DFT results

At the PBEsol level, Nb2CrFeRu2 (space group C2/m, No. 12) shows a density of 9.762 g/cm³, a mean distance to the nearest neighbour of 2.538 Å, a lattice constant a of 8.259 Å, a lattice constant b of 5.113 Å, a lattice constant c of 4.804 Å and a β of the conventional cell of 123.8 °.